formula, symmetry, system, theory, remark, surface energy [J/m^2]
SbO2, R3m, (10-11) surface, r²SCAN, may be polar, 0.59